## ZrMgN₂ (R3̄m), at 10 GPa
sX-LDA results
theoretical smallest valence-to-conduction band gap at the same k-point: 2.824 eV

## NiAs-type SnIr
DFT (LDA) results
lowest zone-centre optic mode frequency (negative when imaginary): 106.4 cm⁻¹

## Mo₂CaSrO₈ (I4̄)
DFT (LDA) results
remark: doubtful
hole eff. mass (directional harmonic avg.): 2.143 m0

## rock-salt CdS, +0.5% biaxial strain in the (110) plane
MACE-MPA-0 (machine-learned potential) results
lowest zone-centre optic mode frequency (negative when imaginary): 111.3 cm⁻¹

## Cu3VS3Se (R3m), +0.75% uniaxial strain along [11-20]
DFT-r2SCAN results
strain energy per atom: 0.212 meV atom⁻¹
σ (uniaxial, tension positive): 0.452 GPa

## Zn₂CdTe₃ (Cc)
DFT (LDA) results
conduction-band effective mass: 0.06 m0

## LiMgPtAs (F-43m), on the lattice of LiMgPtSb
PET-MAD-S 1.6 (machine-learned potential) results
lowest zone-centre optic mode frequency (negative when imaginary): -51.56 cm⁻¹

## Bi₄Sb₂S₃ (P3̄m1)
r²SCAN+D3(BJ) results
remark: without LO-TO splitting
highest Γ-point phonon frequency: 225 cm⁻¹

## Ta2GaB (R3m)
DFT-HSE06 results
theoretical electronic band gap: 0.00 eV

## Rb2NbSeCl5 (I4mm), at 4 GPa
r²SCAN+D3(BJ) results
static relative permittivity: 7.1

## IrWGe (F4̄3m)
PET-MAD-S 1.6 (machine-learned potential) results
lowest zone-centre optic mode frequency (negative when imaginary): 166.6 cm⁻¹

## MgCd₃S₂Te₂ (R3m)
DFT-PBEsol results
bulk modulus B0: 47 GPa

## Pd₃YP (I4mm)
DFT-HSE06 results
cell volume per atom: 17.2 Å³ per atom

## InAuPt₂ (P4/mmm)
DFT-r2SCAN results
length of lattice vector a: 4.130 Å
unit-cell parameter c: 3.929 Å
mass per unit volume: 17.39 g/cm³
mean nearest-neighbour (NN) spacing: 2.850 Å

## ScPdCuGe2 (I-4m2), -3.6% biaxial strain in the (001) plane, other dimensions held
SevenNet-l3i5 (machine-learned potential) results
strain energy per atom: 33.27 meV atom⁻¹
mean in-plane stress (negative in compression): -9.773 GPa

## TaRbSI₂Cl₂ (C2)
DFT-PBEsol results
ε∞ (isotropic average): 4.572
n_avg (long-wavelength limit, mean over directions): 2.138